DFT results

According to the study of a defect (r2SCAN, against HSE06's band edges), an interstitial hydrogen atom (Hᵢ) in Na1 Sc1 Se2 (R3̄m) has a defect formation energy E_f (E_F at midgap, most favorable chemical potentials) of 2.00 eV and a ΔE_form(H_i, q = +1) at the VBM of 0.89 eV.